Ag4 Ti7 (space group I4/mmm) was studied in DFT (r2SCAN), where its atomic volume equals 17.1 Å^3/atom. Within r²SCAN+rVV10, Ag2NiCl6 (space group C2/m) is found to have an atomic volume of 22.2 Å^3/atom.